At the r2SCAN+rVV10 level, Ir1 Pd1 Te4 (#10) shows an elastic tensor component C44 of 31.8 GPa, an elastic tensor component C55 of 29.5 GPa, an elastic tensor component C66 of 26.9 GPa, an elastic tensor component C15 of -5.8 GPa, an elastic tensor component C25 of 6.5 GPa and an elastic tensor component C35 of -25.4 GPa.
At the r2SCAN+rVV10 level, As2 La6 Se3 Si1 (#12) shows an elastic tensor component C46 of -9.9 GPa.
At the r²SCAN level, D1a WNi₄ shows an elastic tensor component C16 of -42.9 GPa.
At the r²SCAN level, Bi1 Cu1 S2 (#6) shows an elastic tensor component C11 of 59.5 GPa, an elastic tensor component C12 of 28.6 GPa, an elastic tensor component C13 of 26.5 GPa, an elastic tensor component C22 of 107 GPa, an elastic tensor component C23 of 51.9 GPa and an elastic tensor component C33 of 76.4 GPa.
According to r2SCAN+rVV10, Sb8Se9S3 (P-1) has an elastic tensor component C44 of 15.1 GPa, an elastic tensor component C55 of 5.9 GPa, an elastic tensor component C66 of 25.4 GPa, an elastic tensor component C14 of -0.1 GPa, an elastic tensor component C15 of -0.4 GPa and an elastic tensor component C16 of -0.2 GPa.
At the r²SCAN level, Pr2 Tl1 (#59) shows an elastic tensor component C44 of 18.1 GPa, an elastic tensor component C55 of 12.6 GPa and an elastic tensor component C66 of 25.7 GPa.
According to r²SCAN, Cu1 Ho2 O14 S2 Te2 (#2) has an elastic tensor component C45 of 6.4 GPa, an elastic tensor component C46 of -3.3 GPa and an elastic tensor component C56 of 2.4 GPa.
At the r2SCAN+rVV10 level, In1 La1 Se5 Sr2 (#36) shows an elastic tensor component C44 of 22.0 GPa, an elastic tensor component C55 of 32.6 GPa and an elastic tensor component C66 of 24.0 GPa.
At the r2SCAN+rVV10 level, As1 Ba1 N1 (#187) shows an elastic tensor component C11 of 60.5 GPa, an elastic tensor component C12 of 44.5 GPa, an elastic tensor component C13 of 10.2 GPa, an elastic tensor component C33 of 121 GPa and an elastic tensor component C44 of 13.9 GPa.
According to r²SCAN, SrNi5P2 (Immm) has an elastic tensor component C44 of 32.1 GPa, an elastic tensor component C55 of 69.9 GPa and an elastic tensor component C66 of 71.1 GPa.
According to r2SCAN+rVV10, C₁₆H₁₀O₂S (#2) has an elastic tensor component C45 of -0.2 GPa, an elastic tensor component C46 of -2.1 GPa and an elastic tensor component C56 of 2.2 GPa.
At the r²SCAN level, Al2 Co1 Fe2 Rh1 Ti2 (#115) shows an elastic tensor component C11 of 397 GPa, an elastic tensor component C12 of 114 GPa, an elastic tensor component C13 of 115 GPa, an elastic tensor component C33 of 400 GPa, an elastic tensor component C44 of 142 GPa and an elastic tensor component C66 of 142 GPa.